MgCo3Zn2 in C2/m, #12; r²SCAN (remark: the magnetic order is undecided); maximum on-site magnetic moment 1.92 μ_B; saturation magnetization 0.71 T; absolute value of the spin polarization at EF 42 %; energy of the lowest non-ferromagnetic order relative to the ferromagnetic state 2 meV per magnetic atom
NaCdInBi2 in P2/m, #10; r2SCAN+rVV10; crystallographic density Dx 6.88 g/cc; E_hull (compound itself excluded from the hull) 46 meV atom⁻¹; cohesive energy of the solid 2.21 eV atom⁻¹; total DOS at the Fermi energy 0.06 per eV per atom
Co2Sb2O5 in I4_1/a, #88; r2SCAN+U+rVV10; crystallographic density Dx 5.94 g/cc
WFePt2 in I4/mmm, #139; r²SCAN; formation energy from the elements -0.21 eV atom⁻¹